We ran RPBE//r²SCAN+rVV10 on the reaction NH2(surface) + 1/2 F2(g) → F(surface) + 1/2 N2(g) + H2(g) on α-cristobalite SiO2(101) in reconstructed form, with surface NH2, after F substitution of 0.6 NH2 per nm² (surface unit cell of 1.63 nm²) (remark: not checked against measurements; the surface is metastable, as it has a lower form) and found that its mean energy of reaction for building up this coverage from zero is -2.78 eV.